Simulation summary

Ag1 Al1 Ca2 (space group P21/m); DFT-r2SCAN; ΔEf: -0.24 eV per atom
SrPd5P2 (space group Immm); DFT-r2SCAN; ΔEf: -0.73 eV per atom
La4SiSe2S (space group P2/m); r2SCAN+rVV10; ΔEf: -2.00 eV per atom
Cr1 Ni2 Pd9 (space group P4/mmm); DFT-r2SCAN; ΔEf: -0.02 eV per atom
Li5 N4 Tc1 (space group Pmmn); DFT-r2SCAN; ΔEf: -0.70 eV per atom
F8 In2 K1 (space group C2/m); DFT-r2SCAN; ΔEf: -2.62 eV per atom
Ag2 Au1 Te2 (space group C2/m); r2SCAN+rVV10; ΔEf: 0.00 eV per atom
Cr2 Mg1 Pd8 (space group C2/m); DFT-r2SCAN; ΔEf: -0.26 eV per atom
Cr1 In3 Ti4 (space group P4/mmm); DFT-r2SCAN; ΔEf: -0.17 eV per atom
Ga4 La2 Pd3 Si1 (space group P-4m2); DFT-r2SCAN; ΔEf: -0.79 eV per atom
Co8 Sc3 Zr1 (space group R3m); DFT-r2SCAN; ΔEf: -0.26 eV per atom
Cs2AgAlCl6 (space group P-3m1); r2SCAN+rVV10; ΔEf: -1.87 eV per atom
Na2TlLaF8 (space group Pmmm); DFT-r2SCAN; ΔEf: -3.16 eV per atom
Mn4 N2 Ni1 Zn1 (space group P-6m2); DFT-r2SCAN; ΔEf: -0.35 eV per atom
Ag1 Na2 Np1 Se4 (space group P2/m); DFT-r2SCAN; ΔEf: -1.16 eV per atom
O7 P2 Pb1 Pd1 (space group Pnma); DFT-r2SCAN; ΔEf: -1.91 eV per atom
In1 Ni1 O6 Sr3 (space group C2/c); r2SCAN+U; ΔEf: -2.41 eV per atom
C18H14ClN3O3 (space group P-1); r2SCAN+rVV10; ΔEf: -0.17 eV per atom
Mo1 Nb2 V3 (space group R-3m); DFT-r2SCAN; ΔEf: -0.10 eV per atom
Zn(NH3)CO3 (space group Pna21); r2SCAN+rVV10; ΔEf: -1.08 eV per atom
Fe3 Pt12 Rh1 (space group P4/mmm); DFT-r2SCAN; ΔEf: -0.23 eV per atom
Cr1 Ga3 Ir4 (space group P4/mmm); DFT-r2SCAN; ΔEf: -0.40 eV per atom
F10 Tl4 Zn3 (space group I4/mmm); DFT-r2SCAN; ΔEf: -2.30 eV per atom
Bi3 Ca5 O1 (space group I4/mcm); r2SCAN+rVV10; ΔEf: -1.55 eV per atom
K2Cu3InF12 (space group C2/m); DFT-r2SCAN; ΔEf: -2.31 eV per atom
Rh1 Zn5 Zr6 (space group Immm); DFT-r2SCAN; ΔEf: -0.37 eV per atom
Y3ZnS2 (space group Immm); DFT-r2SCAN; ΔEf: -1.62 eV per atom
Ca4 Ga2 Si5 (space group P2/m); DFT-r2SCAN; ΔEf: -0.42 eV per atom
Cu1 P1 Si1 Ti1 (space group P4/nmm); DFT-r2SCAN; ΔEf: -0.61 eV per atom
Rb5(HF2)F4·2H2O (space group Pccn); DFT-r2SCAN; ΔEf: -2.18 eV per atom
Ca1 O8 P2 Sn1 (space group C2/c); DFT-r2SCAN; ΔEf: -2.55 eV per atom
C5H11CoNO7S (space group P21); r2SCAN+rVV10; ΔEf: -0.73 eV per atom